Calculated properties

ordered CdSnS0.5SeTe0.5 (Pmm2, orthorhombic), 4 + 4 superlattice; r²SCAN; average distance from Cd to its 6 nearest neighbors 2.908 Å